Simulation summary

* 4H-SiC, gallium-magnesium pair ($\mathrm{Ga_{Si}}$–$\mathrm{Mg_{Si}}$), 4H polytype, charge -1, spin 1, on the hexagonal site of Si and the quasi-cubic site of Si, about C1 symmetry, nucleus: C with 3 Si at 1.82 to 1.84 Å and 1 Mg at 2.10 Å, 3.33 Å from the atom with the most spin: DFT-HSE06 (remark: the ground state is unsure) ¹³C hyperfine A-tensor eigenvalue closest to zero 3.44 MHz, ¹³C hyperfine principal value A$_2$ (intermediate in magnitude) 4.54 MHz, A(¹³C) principal value (largest in magnitude) 16.9 MHz, core spin-polarisation contribution to the ¹³C Fermi contact term -5.21 MHz
* α-Al$_2$O$_3$, carbon-zirconium pair ($\mathrm{C_{O}}$–$\mathrm{Zr_{Al}}$), charge 0, spin 1/2, about C1 symmetry, nucleus: C with 3 Al at 1.92 to 2.01 Å and 1 Zr at 2.04 Å, part of the defect and with the most spin: DFT-HSE06 ¹³C hyperfine A-tensor eigenvalue closest to zero -12.1 MHz, ¹³C hyperfine principal value A$_2$ (intermediate in magnitude) -13.3 MHz, A(¹³C) principal value (largest in magnitude) 182 MHz, core spin-polarisation contribution to the ¹³C Fermi contact term -74.0 MHz